Computed values

PBEsol+DMFT gives In3Mn2Ni in P4/mmm, tetragonal ((110) biaxial strain, ε = +1%) a maximum long-time d-shell magnetic moment in the paramagnetic phase of 3.258 μ_B and a highest instantaneous on-site magnetic moment of the d electrons of 3.455 μ_B.

PBEsol+DMFT gives O4VW in I4_1md, tetragonal a maximum long-time d-shell magnetic moment in the paramagnetic phase of 0.450 μ_B, a highest instantaneous on-site magnetic moment of the d electrons of 1.608 μ_B and a quasiparticle mass enhancement of 1.426.

PBEsol+DMFT gives Co2HfIn2Ir2Zr in P-4m2, tetragonal a maximum long-time d-shell magnetic moment in the paramagnetic phase of 0.803 μ_B, a highest instantaneous on-site magnetic moment of the d electrons of 1.552 μ_B and a quasiparticle mass enhancement of 2.463.

PBEsol+DMFT gives Co3CuIn4 in P3m1, trigonal a maximum long-time d-shell magnetic moment in the paramagnetic phase of 1.357 μ_B, a highest instantaneous on-site magnetic moment of the d electrons of 1.754 μ_B and a quasiparticle mass enhancement of 4.061.

PBEsol+DMFT gives NiPt6Ru in P4/mmm, tetragonal (lattice fixed to that of RuIr6Ni) a maximum long-time d-shell magnetic moment in the paramagnetic phase of 0.407 μ_B, a highest instantaneous on-site magnetic moment of the d electrons of 1.628 μ_B and a quasiparticle mass enhancement of 1.313.

PBEsol+DMFT gives CaF12Ni4Sr in C2/m, monoclinic ((001) biaxial strain, ε = +2%) a maximum long-time d-shell magnetic moment in the paramagnetic phase of 1.935 μ_B and a highest instantaneous on-site magnetic moment of the d electrons of 1.951 μ_B.

PBEsol+DMFT predicts that Sc3VC2P2 in P-3m1 has a maximum long-time d-shell magnetic moment in the paramagnetic phase of 0.228 μ_B, a highest instantaneous on-site magnetic moment of the d electrons of 1.774 μ_B and a quasiparticle mass enhancement of 1.116.

PBEsol+DMFT predicts that ε-dititanium nitride has a maximum long-time d-shell magnetic moment in the paramagnetic phase of 0.088 μ_B, a highest instantaneous on-site magnetic moment of the d electrons of 1.562 μ_B and a quasiparticle mass enhancement of 1.186.

PBEsol+DMFT predicts that Pd7V in I4/mmm, tetragonal has a maximum long-time d-shell magnetic moment in the paramagnetic phase of 0.634 μ_B, a highest instantaneous on-site magnetic moment of the d electrons of 1.994 μ_B and a quasiparticle mass enhancement of 1.328.

PBEsol+DMFT gives Al2Co3Mo3 in R32, rhombohedral a maximum long-time d-shell magnetic moment in the paramagnetic phase of 0.191 μ_B, a highest instantaneous on-site magnetic moment of the d electrons of 1.762 μ_B and a quasiparticle mass enhancement of 1.299.

PBEsol+DMFT predicts that B2 RuTi in Pm-3m, cubic (applied [110]–[001] shear of +6.75%) has a maximum long-time d-shell magnetic moment in the paramagnetic phase of 0.042 μ_B, a highest instantaneous on-site magnetic moment of the d electrons of 1.556 μ_B and a quasiparticle mass enhancement of 1.119.

PBEsol+DMFT predicts that Ni5GaP in P4/mmm has a maximum long-time d-shell magnetic moment in the paramagnetic phase of 0.043 μ_B, a highest instantaneous on-site magnetic moment of the d electrons of 0.994 μ_B and a quasiparticle mass enhancement of 1.326.